Calculated properties

rev-vdW-DF2 gives the band of the torsion of OH bonded to Si (mixed with the motion of the slab's own bonds; skeletal bend at Si bonded to four O; 5 modes per cell) on α-quartz SiO2(10-10) with 7.6 vicinal silanols per nm² (in-plane cell area of 1.3 nm²) (remark: not checked against measurements; less sure, as it couples to atoms that were held) an infrared intensity (per cell, field normal to the surface) of 14 km/mol.